Simulation summary

formula  symmetry  functional  enthalpy of formation [eV atom⁻¹]
Cs2Rb2HgSb2  No. 166  HSE06 hybrid DFT  -0.52